Relaxed structures from a DFT study of these cases:
- a 2-atom Zn cluster on Ti(0001)
- a single Zn adatom on Ti(0001)
- a 3-atom Zn cluster on Ti(0001)
- a 4-atom Zn cluster on Ti(0001)
- a 5-atom Zn cluster on Ti(0001)
- a 6-atom Zn cluster on Ti(0001)

They can include metastable forms and reference structures, such as a clean host or a free molecule. Learned potentials proposed many of the starting structures, and made any amorphous part.

A slab (Ti64Zn3, net moment 14.6 μB), relaxed in PBEsol with the first 32 atoms held:
67
Lattice="11.6044 0 0 5.8022 10.0497 0 0 0 25.1666" pbc="T T F"
Ti 0 0 1.982
Ti 2.901 0 1.982
Ti 5.802 0 1.982
Ti 8.703 0 1.982
Ti 1.45 2.512 1.982
Ti 4.352 2.512 1.982
Ti 7.253 2.512 1.982
Ti 10.154 2.512 1.982
Ti 2.901 5.025 1.982
Ti 5.802 5.025 1.982
Ti 8.703 5.025 1.982
Ti 11.604 5.025 1.982
Ti 4.352 7.537 1.982
Ti 7.253 7.537 1.982
Ti 10.154 7.537 1.982
Ti 13.055 7.537 1.982
Ti 2.901 1.675 4.273
Ti 5.802 1.675 4.273
Ti 8.703 1.675 4.273
Ti 11.604 1.675 4.273
Ti 4.352 4.187 4.273
Ti 7.253 4.187 4.273
Ti 10.154 4.187 4.273
Ti 13.055 4.187 4.273
Ti 5.802 6.7 4.273
Ti 8.703 6.7 4.273
Ti 11.604 6.7 4.273
Ti 14.506 6.7 4.273
Ti 7.253 9.212 4.273
Ti 10.154 9.212 4.273
Ti 13.055 9.212 4.273
Ti 15.956 9.212 4.273
Ti 5.734 0.042 6.648
Ti 8.756 0.011 6.568
Ti 7.224 2.462 6.646
Ti 10.198 2.525 6.642
Ti 11.619 4.984 6.641
Ti 13.073 7.49 6.567
Ti 10.186 7.591 6.646
Ti 0.03 0.033 6.668
Ti 1.453 2.515 6.671
Ti 4.423 2.53 6.671
Ti 2.893 4.99 6.666
Ti 8.767 4.99 6.681
Ti 5.792 5.072 6.659
Ti 7.208 7.528 6.659
Ti 15.948 7.546 6.653
Ti 8.727 9.982 6.672
Ti 8.723 1.695 8.746
Ti 11.597 6.673 8.747
Ti 13.052 9.214 8.668
Ti 2.933 1.656 8.758
Ti 4.365 4.18 8.825
Ti 7.237 4.182 8.767
Ti 5.783 6.712 8.843
Ti 8.698 6.717 8.766
Ti 14.477 6.696 8.81
Ti 7.265 9.204 8.826
Ti 15.946 9.24 8.811
Ti 5.84 1.65 8.915
Ti 11.615 1.677 8.873
Ti 10.179 4.174 8.869
Ti 13.061 4.18 8.871
Ti 10.195 9.193 8.915
Zn 8.486 0.116 10.812
Zn 12.851 7.669 10.812
Zn 13.877 8.74 12.854

A slab (Ti64Zn3, net moment 15.2 μB), relaxed in PBEsol with the first 32 atoms held:
67
Lattice="11.6044 0 0 5.8022 10.0497 0 0 0 25.1666" pbc="T T F"
Ti 0 0 1.982
Ti 2.901 0 1.982
Ti 5.802 0 1.982
Ti 8.703 0 1.982
Ti 1.45 2.512 1.982
Ti 4.352 2.512 1.982
Ti 7.253 2.512 1.982
Ti 10.154 2.512 1.982
Ti 2.901 5.025 1.982
Ti 5.802 5.025 1.982
Ti 8.703 5.025 1.982
Ti 11.604 5.025 1.982
Ti 4.352 7.537 1.982
Ti 7.253 7.537 1.982
Ti 10.154 7.537 1.982
Ti 13.055 7.537 1.982
Ti 2.901 1.675 4.273
Ti 5.802 1.675 4.273
Ti 8.703 1.675 4.273
Ti 11.604 1.675 4.273
Ti 4.352 4.187 4.273
Ti 7.253 4.187 4.273
Ti 10.154 4.187 4.273
Ti 13.055 4.187 4.273
Ti 5.802 6.7 4.273
Ti 8.703 6.7 4.273
Ti 11.604 6.7 4.273
Ti 14.506 6.7 4.273
Ti 7.253 9.212 4.273
Ti 10.154 9.212 4.273
Ti 13.055 9.212 4.273
Ti 15.956 9.212 4.273
Ti 1.468 2.522 6.644
Ti 7.213 2.48 6.642
Ti 8.709 4.931 6.59
Ti 5.836 5.04 6.648
Ti 15.902 7.524 6.638
Ti 7.176 7.588 6.587
Ti 10.246 7.59 6.552
Ti 0.043 -0.001 6.69
Ti 5.806 0.038 6.656
Ti 8.744 0.026 6.653
Ti 4.369 2.49 6.683
Ti 10.179 2.548 6.687
Ti 11.532 5.036 6.674
Ti 14.499 5.056 6.683
Ti 13.089 7.521 6.657
Ti 8.674 9.981 6.674
Ti 8.713 6.704 8.586
Ti 2.88 1.652 8.79
Ti 8.7 1.699 8.799
Ti 11.617 1.682 8.809
Ti 4.359 4.191 8.814
Ti 7.248 4.185 8.805
Ti 13.028 4.181 8.787
Ti 5.79 6.699 8.794
Ti 11.603 6.725 8.805
Ti 10.174 9.198 8.807
Ti 13.077 9.225 8.802
Ti 15.97 9.199 8.801
Ti 5.802 1.676 8.873
Ti 10.091 4.247 8.921
Ti 14.506 6.7 8.877
Ti 7.274 9.123 8.921
Zn 7.46 6.015 10.803
Zn 9.92 7.4 10.806
Zn 8.676 6.711 12.888

A slab (Ti64Zn3, net moment 7.4 μB), relaxed in r2SCAN+rVV10 with the first 32 atoms held:
67
Lattice="11.712 0 0 5.856 10.1429 0 0 0 25.4" pbc="T T F"
Ti 0 0 2
Ti 2.928 0 2
Ti 5.856 0 2
Ti 8.784 0 2
Ti 1.464 2.535 2
Ti 4.392 2.535 2
Ti 7.32 2.535 2
Ti 10.248 2.535 2
Ti 2.928 5.072 2
Ti 5.856 5.072 2
Ti 8.784 5.072 2
Ti 11.712 5.072 2
Ti 4.392 7.607 2
Ti 7.32 7.607 2
Ti 10.248 7.607 2
Ti 13.176 7.607 2
Ti 2.928 1.691 4.313
Ti 5.856 1.691 4.313
Ti 8.784 1.691 4.313
Ti 11.712 1.691 4.313
Ti 4.392 4.226 4.313
Ti 7.32 4.226 4.313
Ti 10.248 4.226 4.313
Ti 13.176 4.226 4.313
Ti 5.856 6.762 4.313
Ti 8.784 6.762 4.313
Ti 11.712 6.762 4.313
Ti 14.64 6.762 4.313
Ti 7.32 9.297 4.313
Ti 10.248 9.297 4.313
Ti 13.176 9.297 4.313
Ti 16.104 9.297 4.313
Ti 4.327 2.498 6.675
Ti 7.34 2.571 6.737
Ti 5.897 5.072 6.737
Ti 14.583 5.107 6.668
Ti 13.141 7.588 6.742
Ti 11.715 10.076 6.668
Ti 2.936 0.035 6.83
Ti 8.746 0.001 6.775
Ti 1.499 2.527 6.831
Ti 10.243 2.51 6.803
Ti 8.772 5.065 6.809
Ti 11.683 5.052 6.792
Ti 4.374 7.573 6.775
Ti 7.295 7.617 6.803
Ti 10.216 7.591 6.792
Ti 17.561 10.14 6.768
Ti 5.854 1.658 8.767
Ti 4.363 4.241 8.767
Ti 14.6 6.763 8.945
Ti 13.157 9.264 8.946
Ti 8.719 1.662 9.039
Ti 11.727 1.682 8.986
Ti 10.227 4.203 8.994
Ti 13.191 4.254 8.989
Ti 5.799 6.719 9.04
Ti 8.753 6.757 8.994
Ti 11.701 6.756 9.013
Ti 7.32 9.316 8.987
Ti 10.279 9.297 8.986
Ti 16.102 9.296 8.951
Ti 3.011 1.738 9.125
Ti 7.257 4.189 9.052
Zn 5.984 0.439 10.929
Zn 5.154 2.976 10.886
Zn 3.379 4.968 10.929

A slab (Ti64Zn3, net moment 7.7 μB), relaxed in RPBE with the first 32 atoms held:
67
Lattice="11.8676 0 0 5.9338 10.2777 0 0 0 25.7376" pbc="T T F"
Ti 0 0 2.027
Ti 2.967 0 2.027
Ti 5.934 0 2.027
Ti 8.9 0 2.027
Ti 1.483 2.569 2.027
Ti 4.451 2.569 2.027
Ti 7.418 2.569 2.027
Ti 10.384 2.569 2.027
Ti 2.967 5.139 2.027
Ti 5.934 5.139 2.027
Ti 8.9 5.139 2.027
Ti 11.867 5.139 2.027
Ti 4.451 7.708 2.027
Ti 7.418 7.708 2.027
Ti 10.384 7.708 2.027
Ti 13.351 7.708 2.027
Ti 2.967 1.713 4.37
Ti 5.934 1.713 4.37
Ti 8.9 1.713 4.37
Ti 11.867 1.713 4.37
Ti 4.451 4.282 4.37
Ti 7.418 4.282 4.37
Ti 10.384 4.282 4.37
Ti 13.351 4.282 4.37
Ti 5.934 6.852 4.37
Ti 8.9 6.852 4.37
Ti 11.867 6.852 4.37
Ti 14.835 6.852 4.37
Ti 7.418 9.421 4.37
Ti 10.384 9.421 4.37
Ti 13.351 9.421 4.37
Ti 16.318 9.421 4.37
Ti 14.808 5.163 6.732
Ti 11.877 10.239 6.733
Ti 0.003 0.003 6.816
Ti 8.881 0.006 6.83
Ti 4.404 2.539 6.76
Ti 7.435 2.601 6.805
Ti 5.973 5.135 6.803
Ti 8.878 5.122 6.846
Ti 11.852 5.155 6.833
Ti 4.448 7.685 6.828
Ti 7.414 7.722 6.849
Ti 10.392 7.681 6.831
Ti 13.311 7.683 6.8
Ti 2.98 0.035 6.856
Ti 1.523 2.562 6.856
Ti 10.397 2.557 6.85
Ti 5.942 1.689 8.918
Ti 4.436 4.298 8.917
Ti 11.887 1.705 9.04
Ti 10.383 4.281 9.035
Ti 13.36 4.308 9.017
Ti 8.9 6.849 9.034
Ti 14.811 6.852 8.998
Ti 7.42 9.439 9.038
Ti 10.412 9.412 9.016
Ti 13.341 9.398 8.999
Ti 16.333 9.428 9.012
Ti 3.016 1.739 9.145
Ti 8.872 1.705 9.076
Ti 7.377 4.258 9.098
Ti 5.913 6.827 9.074
Ti 11.869 6.851 9.117
Zn 6.016 0.254 11.097
Zn 5.1 2.943 11.107
Zn 3.231 5.082 11.095

A slab (Ti64Zn3, net moment 5.8 μB), relaxed in r2SCAN+rVV10 with the first 32 atoms held:
67
Lattice="11.712 0 0 5.856 10.1429 0 0 0 25.4" pbc="T T F"
Ti 0 0 2
Ti 2.928 0 2
Ti 5.856 0 2
Ti 8.784 0 2
Ti 1.464 2.535 2
Ti 4.392 2.535 2
Ti 7.32 2.535 2
Ti 10.248 2.535 2
Ti 2.928 5.072 2
Ti 5.856 5.072 2
Ti 8.784 5.072 2
Ti 11.712 5.072 2
Ti 4.392 7.607 2
Ti 7.32 7.607 2
Ti 10.248 7.607 2
Ti 13.176 7.607 2
Ti 2.928 1.691 4.313
Ti 5.856 1.691 4.313
Ti 8.784 1.691 4.313
Ti 11.712 1.691 4.313
Ti 4.392 4.226 4.313
Ti 7.32 4.226 4.313
Ti 10.248 4.226 4.313
Ti 13.176 4.226 4.313
Ti 5.856 6.762 4.313
Ti 8.784 6.762 4.313
Ti 11.712 6.762 4.313
Ti 14.64 6.762 4.313
Ti 7.32 9.297 4.313
Ti 10.248 9.297 4.313
Ti 13.176 9.297 4.313
Ti 16.104 9.297 4.313
Ti 5.792 0.035 6.741
Ti 8.821 0.025 6.667
Ti 13.171 7.56 6.667
Ti 1.477 2.527 6.803
Ti 7.3 2.495 6.764
Ti 10.272 2.546 6.767
Ti 4.423 2.553 6.807
Ti 8.819 5.05 6.779
Ti 11.715 5.043 6.767
Ti 2.932 5.065 6.793
Ti 5.85 5.093 6.779
Ti 7.296 7.598 6.779
Ti 10.271 7.642 6.764
Ti 16.065 7.628 6.785
Ti 5.862 10.14 6.793
Ti 8.783 10.105 6.806
Ti 13.175 9.297 8.753
Ti 8.801 1.704 8.917
Ti 7.312 4.213 8.942
Ti 11.708 6.738 8.917
Ti 8.79 6.773 8.942
Ti 2.962 1.669 8.977
Ti 11.703 1.682 9.018
Ti 4.39 4.238 8.995
Ti 10.274 4.209 9.001
Ti 13.178 4.235 9.019
Ti 5.812 6.785 8.985
Ti 14.579 6.783 8.992
Ti 7.307 9.291 8.995
Ti 16.053 9.337 8.992
Ti 5.908 1.645 9.064
Ti 10.312 9.273 9.063
Zn 8.449 0.083 10.941
Zn 12.936 7.852 10.941
Zn 14.251 8.675 12.908

A slab (Ti64Zn3, net moment 6.1 μB), relaxed in RPBE with the first 32 atoms held:
67
Lattice="11.8676 0 0 5.9338 10.2777 0 0 0 25.7376" pbc="T T F"
Ti 0 0 2.027
Ti 2.967 0 2.027
Ti 5.934 0 2.027
Ti 8.9 0 2.027
Ti 1.483 2.569 2.027
Ti 4.451 2.569 2.027
Ti 7.418 2.569 2.027
Ti 10.384 2.569 2.027
Ti 2.967 5.139 2.027
Ti 5.934 5.139 2.027
Ti 8.9 5.139 2.027
Ti 11.867 5.139 2.027
Ti 4.451 7.708 2.027
Ti 7.418 7.708 2.027
Ti 10.384 7.708 2.027
Ti 13.351 7.708 2.027
Ti 2.967 1.713 4.37
Ti 5.934 1.713 4.37
Ti 8.9 1.713 4.37
Ti 11.867 1.713 4.37
Ti 4.451 4.282 4.37
Ti 7.418 4.282 4.37
Ti 10.384 4.282 4.37
Ti 13.351 4.282 4.37
Ti 5.934 6.852 4.37
Ti 8.9 6.852 4.37
Ti 11.867 6.852 4.37
Ti 14.835 6.852 4.37
Ti 7.418 9.421 4.37
Ti 10.384 9.421 4.37
Ti 13.351 9.421 4.37
Ti 16.318 9.421 4.37
Ti 8.935 0.01 6.739
Ti 13.36 7.675 6.739
Ti 0.011 0.021 6.835
Ti 5.878 0.033 6.809
Ti 7.392 2.52 6.806
Ti 1.483 2.57 6.847
Ti 4.502 2.58 6.841
Ti 10.415 2.576 6.81
Ti 8.95 5.111 6.823
Ti 11.878 5.11 6.81
Ti 14.823 5.123 6.836
Ti 5.921 5.18 6.821
Ti 7.376 7.701 6.821
Ti 16.3 7.72 6.829
Ti 10.415 7.756 6.806
Ti 8.918 10.228 6.84
Ti 13.354 9.42 8.905
Ti 2.991 1.699 9.009
Ti 8.915 1.721 8.971
Ti 4.453 4.29 9.031
Ti 7.407 4.272 8.979
Ti 10.407 4.27 9.048
Ti 11.868 6.836 8.971
Ti 5.908 6.867 9.043
Ti 8.905 6.867 8.979
Ti 14.799 6.854 9.039
Ti 7.413 9.416 9.031
Ti 16.3 9.453 9.038
Ti 5.971 1.681 9.104
Ti 11.862 1.716 9.082
Ti 13.347 4.288 9.082
Ti 10.432 9.406 9.104
Zn 8.68 0.136 11.124
Zn 13.122 7.835 11.125
Zn 13.981 9.061 13.346

A slab (Ti64Zn4, net moment 13.1 μB), relaxed in PBEsol with the first 32 atoms held:
68
Lattice="11.6044 0 0 5.8022 10.0497 0 0 0 25.1666" pbc="T T F"
Ti 0 0 1.982
Ti 2.901 0 1.982
Ti 5.802 0 1.982
Ti 8.703 0 1.982
Ti 1.45 2.512 1.982
Ti 4.352 2.512 1.982
Ti 7.253 2.512 1.982
Ti 10.154 2.512 1.982
Ti 2.901 5.025 1.982
Ti 5.802 5.025 1.982
Ti 8.703 5.025 1.982
Ti 11.604 5.025 1.982
Ti 4.352 7.537 1.982
Ti 7.253 7.537 1.982
Ti 10.154 7.537 1.982
Ti 13.055 7.537 1.982
Ti 2.901 1.675 4.273
Ti 5.802 1.675 4.273
Ti 8.703 1.675 4.273
Ti 11.604 1.675 4.273
Ti 4.352 4.187 4.273
Ti 7.253 4.187 4.273
Ti 10.154 4.187 4.273
Ti 13.055 4.187 4.273
Ti 5.802 6.7 4.273
Ti 8.703 6.7 4.273
Ti 11.604 6.7 4.273
Ti 14.506 6.7 4.273
Ti 7.253 9.212 4.273
Ti 10.154 9.212 4.273
Ti 13.055 9.212 4.273
Ti 15.956 9.212 4.273
Ti 5.921 0.061 6.539
Ti 2.822 0.049 6.582
Ti 8.815 0.098 6.649
Ti 5.789 4.93 6.563
Ti 14.528 5.08 6.639
Ti 10.158 7.435 6.623
Ti 7.332 7.559 6.606
Ti 17.369 10.017 6.622
Ti 4.358 2.362 6.662
Ti 1.544 2.538 6.724
Ti 7.268 2.525 6.67
Ti 10.148 2.602 6.672
Ti 8.627 5.081 6.694
Ti 11.616 5.056 6.675
Ti 12.999 7.504 6.67
Ti 15.852 7.637 6.657
Ti 5.721 6.635 8.631
Ti 10.256 9.252 8.564
Ti 4.28 4.096 8.714
Ti 13.16 9.222 8.71
Ti 11.579 1.673 8.779
Ti 13.032 4.244 8.828
Ti 10.144 4.277 8.821
Ti 7.169 9.207 8.781
Ti 2.916 1.561 8.948
Ti 5.853 1.652 8.892
Ti 8.733 1.716 8.873
Ti 7.197 4.221 8.851
Ti 14.501 6.68 8.9
Ti 11.579 6.8 8.947
Ti 8.684 6.807 8.965
Ti 15.992 9.189 8.953
Zn 11.475 9.575 10.746
Zn 5.475 5.256 10.763
Zn 6.661 7.643 10.815
Zn 8.89 9.05 10.755

A slab (Ti64Zn4, net moment 13.5 μB), relaxed in PBEsol with the first 32 atoms held:
68
Lattice="11.6044 0 0 5.8022 10.0497 0 0 0 25.1666" pbc="T T F"
Ti 0 0 1.982
Ti 2.901 0 1.982
Ti 5.802 0 1.982
Ti 8.703 0 1.982
Ti 1.45 2.512 1.982
Ti 4.352 2.512 1.982
Ti 7.253 2.512 1.982
Ti 10.154 2.512 1.982
Ti 2.901 5.025 1.982
Ti 5.802 5.025 1.982
Ti 8.703 5.025 1.982
Ti 11.604 5.025 1.982
Ti 4.352 7.537 1.982
Ti 7.253 7.537 1.982
Ti 10.154 7.537 1.982
Ti 13.055 7.537 1.982
Ti 2.901 1.675 4.273
Ti 5.802 1.675 4.273
Ti 8.703 1.675 4.273
Ti 11.604 1.675 4.273
Ti 4.352 4.187 4.273
Ti 7.253 4.187 4.273
Ti 10.154 4.187 4.273
Ti 13.055 4.187 4.273
Ti 5.802 6.7 4.273
Ti 8.703 6.7 4.273
Ti 11.604 6.7 4.273
Ti 14.506 6.7 4.273
Ti 7.253 9.212 4.273
Ti 10.154 9.212 4.273
Ti 13.055 9.212 4.273
Ti 15.956 9.212 4.273
Ti 8.83 5.115 6.536
Ti 5.748 0.009 6.648
Ti 7.256 2.407 6.582
Ti 4.439 2.56 6.616
Ti 10.018 2.591 6.639
Ti 12.962 2.573 6.565
Ti 5.705 5.086 6.607
Ti 8.722 9.903 6.618
Ti 5.86 10.042 6.634
Ti 8.788 0.075 6.731
Ti 2.884 4.925 6.698
Ti 11.681 5.047 6.685
Ti 4.408 7.542 6.697
Ti 7.211 7.464 6.667
Ti 13.128 7.538 6.662
Ti 10.283 7.586 6.66
Ti 7.345 4.25 8.543
Ti 2.776 1.608 8.594
Ti 11.485 1.658 8.7
Ti 8.782 6.774 8.748
Ti 5.794 1.654 8.845
Ti 10.186 4.244 8.832
Ti 14.554 6.647 8.806
Ti 13.057 9.218 8.785
Ti 4.399 4.138 8.935
Ti 13.073 4.053 8.925
Ti 11.672 6.716 8.862
Ti 7.222 9.189 8.861
Ti 15.998 9.183 8.856
Ti 10.124 9.282 8.931
Ti 8.62 1.774 8.956
Ti 5.864 6.603 8.951
Zn 8.354 5.021 10.737
Zn 1.535 1.324 10.767
Zn 4.027 2.127 10.792
Zn 6.312 3.409 10.777

A slab (Ti64Zn4, net moment 13.1 μB), relaxed in PBEsol with the first 32 atoms held:
68
Lattice="11.6044 0 0 5.8022 10.0497 0 0 0 25.1666" pbc="T T F"
Ti 0 0 1.982
Ti 2.901 0 1.982
Ti 5.802 0 1.982
Ti 8.703 0 1.982
Ti 1.45 2.512 1.982
Ti 4.352 2.512 1.982
Ti 7.253 2.512 1.982
Ti 10.154 2.512 1.982
Ti 2.901 5.025 1.982
Ti 5.802 5.025 1.982
Ti 8.703 5.025 1.982
Ti 11.604 5.025 1.982
Ti 4.352 7.537 1.982
Ti 7.253 7.537 1.982
Ti 10.154 7.537 1.982
Ti 13.055 7.537 1.982
Ti 2.901 1.675 4.273
Ti 5.802 1.675 4.273
Ti 8.703 1.675 4.273
Ti 11.604 1.675 4.273
Ti 4.352 4.187 4.273
Ti 7.253 4.187 4.273
Ti 10.154 4.187 4.273
Ti 13.055 4.187 4.273
Ti 5.802 6.7 4.273
Ti 8.703 6.7 4.273
Ti 11.604 6.7 4.273
Ti 14.506 6.7 4.273
Ti 7.253 9.212 4.273
Ti 10.154 9.212 4.273
Ti 13.055 9.212 4.273
Ti 15.956 9.212 4.273
Ti 2.919 0.035 6.646
Ti 5.789 0.003 6.578
Ti 7.241 2.524 6.579
Ti 5.785 4.994 6.645
Ti 8.723 4.979 6.645
Ti 10.202 7.542 6.645
Ti 14.522 10.038 6.583
Ti 11.57 0.033 6.652
Ti 1.457 2.444 6.668
Ti 4.285 2.55 6.678
Ti 10.235 2.565 6.663
Ti 2.963 5.056 6.666
Ti 11.544 5.064 6.676
Ti 13.051 7.447 6.665
Ti 7.258 7.536 6.681
Ti 15.918 7.552 6.651
Ti 8.723 1.696 8.736
Ti 13.056 4.187 8.727
Ti 13.045 9.187 8.741
Ti 5.793 1.677 8.766
Ti 7.25 4.187 8.778
Ti 5.785 6.692 8.794
Ti 8.727 6.685 8.789
Ti 7.248 9.233 8.793
Ti 10.152 9.214 8.775
Ti 15.948 9.216 8.799
Ti 2.898 1.667 8.9
Ti 11.607 1.673 8.891
Ti 4.357 4.193 8.895
Ti 10.141 4.191 8.905
Ti 11.595 6.711 8.907
Ti 14.51 6.698 8.887
Zn 8.673 0.027 10.845
Zn 7.311 2.556 10.854
Zn 11.584 9.977 10.858
Zn 7.191 0.868 12.721

A slab (Ti64Zn4, net moment 9.2 μB), relaxed in r2SCAN+rVV10 with the first 32 atoms held:
68
Lattice="11.712 0 0 5.856 10.1429 0 0 0 25.4" pbc="T T F"
Ti 0 0 2
Ti 2.928 0 2
Ti 5.856 0 2
Ti 8.784 0 2
Ti 1.464 2.535 2
Ti 4.392 2.535 2
Ti 7.32 2.535 2
Ti 10.248 2.535 2
Ti 2.928 5.072 2
Ti 5.856 5.072 2
Ti 8.784 5.072 2
Ti 11.712 5.072 2
Ti 4.392 7.607 2
Ti 7.32 7.607 2
Ti 10.248 7.607 2
Ti 13.176 7.607 2
Ti 2.928 1.691 4.313
Ti 5.856 1.691 4.313
Ti 8.784 1.691 4.313
Ti 11.712 1.691 4.313
Ti 4.392 4.226 4.313
Ti 7.32 4.226 4.313
Ti 10.248 4.226 4.313
Ti 13.176 4.226 4.313
Ti 5.856 6.762 4.313
Ti 8.784 6.762 4.313
Ti 11.712 6.762 4.313
Ti 14.64 6.762 4.313
Ti 7.32 9.297 4.313
Ti 10.248 9.297 4.313
Ti 13.176 9.297 4.313
Ti 16.104 9.297 4.313
Ti 5.964 0.017 6.664
Ti 2.89 0.051 6.68
Ti 5.843 4.978 6.671
Ti 2.962 5.104 6.744
Ti 10.226 7.508 6.749
Ti 7.389 7.629 6.692
Ti 16.027 7.688 6.739
Ti 17.521 10.13 6.743
Ti 8.847 0.051 6.782
Ti 4.389 2.424 6.776
Ti 1.552 2.523 6.824
Ti 7.35 2.565 6.771
Ti 10.273 2.596 6.781
Ti 8.701 5.115 6.822
Ti 11.735 5.094 6.793
Ti 13.131 7.596 6.813
Ti 5.81 6.727 8.722
Ti 10.318 9.325 8.71
Ti 4.346 4.134 8.888
Ti 7.309 9.322 8.865
Ti 13.268 9.308 8.944
Ti 5.921 1.672 8.981
Ti 8.805 1.728 8.996
Ti 11.718 1.69 8.956
Ti 7.251 4.244 9.018
Ti 13.178 4.241 8.964
Ti 10.221 4.313 8.973
Ti 14.674 6.711 9.036
Ti 2.985 1.578 9.125
Ti 11.673 6.844 9.083
Ti 8.721 6.855 9.121
Ti 16.153 9.247 9.083
Zn 5.533 5.459 10.883
Zn 6.618 7.863 10.91
Zn 8.942 9.142 10.901
Zn 11.462 9.856 10.889

A slab (Ti64Zn4, net moment 9.4 μB), relaxed in RPBE with the first 32 atoms held:
68
Lattice="11.8676 0 0 5.9338 10.2777 0 0 0 25.7376" pbc="T T F"
Ti 0 0 2.027
Ti 2.967 0 2.027
Ti 5.934 0 2.027
Ti 8.9 0 2.027
Ti 1.483 2.569 2.027
Ti 4.451 2.569 2.027
Ti 7.418 2.569 2.027
Ti 10.384 2.569 2.027
Ti 2.967 5.139 2.027
Ti 5.934 5.139 2.027
Ti 8.9 5.139 2.027
Ti 11.867 5.139 2.027
Ti 4.451 7.708 2.027
Ti 7.418 7.708 2.027
Ti 10.384 7.708 2.027
Ti 13.351 7.708 2.027
Ti 2.967 1.713 4.37
Ti 5.934 1.713 4.37
Ti 8.9 1.713 4.37
Ti 11.867 1.713 4.37
Ti 4.451 4.282 4.37
Ti 7.418 4.282 4.37
Ti 10.384 4.282 4.37
Ti 13.351 4.282 4.37
Ti 5.934 6.852 4.37
Ti 8.9 6.852 4.37
Ti 11.867 6.852 4.37
Ti 14.835 6.852 4.37
Ti 7.418 9.421 4.37
Ti 10.384 9.421 4.37
Ti 13.351 9.421 4.37
Ti 16.318 9.421 4.37
Ti 2.975 0.054 6.732
Ti 5.923 5.075 6.743
Ti 5.954 0.006 6.755
Ti 8.931 0.04 6.824
Ti 4.44 2.531 6.813
Ti 7.439 2.567 6.818
Ti 2.996 5.164 6.819
Ti 11.859 5.162 6.836
Ti 7.479 7.706 6.757
Ti 10.356 7.676 6.837
Ti 13.321 7.679 6.841
Ti 16.261 7.766 6.81
Ti 17.753 10.271 6.793
Ti 1.499 2.547 6.851
Ti 10.37 2.595 6.86
Ti 8.865 5.19 6.854
Ti 5.915 6.845 8.89
Ti 7.405 9.437 8.919
Ti 5.954 1.711 9.043
Ti 4.436 4.255 8.999
Ti 7.391 4.278 9.028
Ti 10.367 4.318 9.039
Ti 13.345 4.297 9.01
Ti 10.381 9.436 8.952
Ti 13.375 9.42 8.984
Ti 2.975 1.69 9.085
Ti 8.888 1.718 9.091
Ti 11.865 1.693 9.059
Ti 14.855 6.837 9.086
Ti 11.845 6.886 9.1
Ti 16.338 9.411 9.1
Ti 8.848 6.903 9.157
Zn 5.829 5.413 11.078
Zn 6.607 8.148 11.104
Zn 8.825 9.899 11.098
Zn 11.764 10.065 11.101

A slab (Ti64Zn4, net moment 7.6 μB), relaxed in r2SCAN+rVV10 with the first 32 atoms held:
68
Lattice="11.712 0 0 5.856 10.1429 0 0 0 25.4" pbc="T T F"
Ti 0 0 2
Ti 2.928 0 2
Ti 5.856 0 2
Ti 8.784 0 2
Ti 1.464 2.535 2
Ti 4.392 2.535 2
Ti 7.32 2.535 2
Ti 10.248 2.535 2
Ti 2.928 5.072 2
Ti 5.856 5.072 2
Ti 8.784 5.072 2
Ti 11.712 5.072 2
Ti 4.392 7.607 2
Ti 7.32 7.607 2
Ti 10.248 7.607 2
Ti 13.176 7.607 2
Ti 2.928 1.691 4.313
Ti 5.856 1.691 4.313
Ti 8.784 1.691 4.313
Ti 11.712 1.691 4.313
Ti 4.392 4.226 4.313
Ti 7.32 4.226 4.313
Ti 10.248 4.226 4.313
Ti 13.176 4.226 4.313
Ti 5.856 6.762 4.313
Ti 8.784 6.762 4.313
Ti 11.712 6.762 4.313
Ti 14.64 6.762 4.313
Ti 7.32 9.297 4.313
Ti 10.248 9.297 4.313
Ti 13.176 9.297 4.313
Ti 16.104 9.297 4.313
Ti 11.7 10.125 6.633
Ti 8.79 0.014 6.683
Ti 10.277 2.539 6.706
Ti 7.346 2.55 6.693
Ti 2.932 0.035 6.767
Ti 11.693 0.019 6.786
Ti 1.465 2.533 6.796
Ti 4.329 2.566 6.773
Ti 5.873 5.018 6.797
Ti 8.755 5.046 6.778
Ti 2.995 5.102 6.83
Ti 11.725 5.09 6.787
Ti 13.18 7.543 6.78
Ti 7.343 7.631 6.762
Ti 10.289 7.574 6.772
Ti 16.076 7.636 6.784
Ti 5.84 1.658 8.819
Ti 13.155 9.299 8.83
Ti 8.805 1.704 8.911
Ti 10.273 4.202 8.94
Ti 5.854 6.752 8.924
Ti 10.256 9.297 8.899
Ti 2.938 1.67 9.043
Ti 11.684 1.735 8.988
Ti 7.34 4.152 9.034
Ti 13.212 4.249 8.989
Ti 8.795 6.749 8.961
Ti 7.314 9.321 8.968
Ti 16.059 9.343 8.988
Ti 4.444 4.187 9.072
Ti 11.714 6.798 9.067
Ti 14.646 6.814 9.067
Zn 11.759 10.126 10.947
Zn 8.545 0.034 11.026
Zn 7.18 2.264 11.033
Zn 9.877 2.431 11.059
